Computed values

o-hafnium oxide [No. 29], Ta_{Hf}-Al_{Hf} pair, ground-state configuration in each charge state; HSE (remark: the supercell may bias an open shell's anisotropy; not checked against measurements); dΔE_f/dε for (001) in-plane biaxial strain (positive in tension), q = +1, εF = 0 at the VBM: 113 meV/%; ∂E_form/∂ε for [100] uniaxial loading with free lateral relaxation, tensile strain positive, charge +1, Fermi energy at the VBM: -8 meV/%
α-Al2O3 [R-3c], Zn on Al's site next to a vacancy of Al, in its lowest form at each charge; DD-r²SCAN (remark: the supercell may bias an open shell's anisotropy; not checked against measurements); dΔE_f/dε for (001) in-plane biaxial strain (positive in tension), q = -2, εF = 0 at the VBM: -422 meV/%; rate of change of the formation energy with uniaxial-stress tensile strain along [100], q = -2, Fermi energy at the valence band edge, lowest value over orientations: -160 meV/%; max ∂E_form/∂ε for [100] uniaxial stress, tension positive, maximum taken over orientations, charge state q = -2, εF = VBM: -128 meV/%
β-gallium oxide, Si_{Ga}-Fe_{Ga} pair, ground-state configuration in each charge state; HSE (remark: the supercell may bias an open shell's anisotropy; not checked against measurements); dΔE_f/dε for (001) in-plane biaxial strain (positive in tension), q = +1, εF = 0 at the VBM: 31 meV/%; ∂E_form/∂ε for [100] uniaxial loading with free lateral relaxation, tensile strain positive, charge +1, Fermi energy at the VBM: -4 meV/%